Computed values

DFT (PBEsol) gives ordered AlAs₀.₅Sb₀.₅ [P3m1, No. 156] a volume of 26.0 Å³/atom.